crystal  system  theory  remark  isotropic part of the ⁴⁷Ti hyperfine tensor [MHz]
rutile O$_2$Ti  defect pair of fluorine at the oxygen position and fluorine at the oxygen position (FO–FO), charge 0, spin 1, about C2 symmetry, nucleus: Ti with 6 O at 2.00 to 2.03 Å, with the most spin, mean of 2 alike  r2SCAN on HSE06 geometries  hardly checked against measurements for such a metal; much of the isotropic part may be the PAW potential's error; the orbital term is left out, and may be large; in a test radical the isotropic part was over 25% off the all-electron value  4.32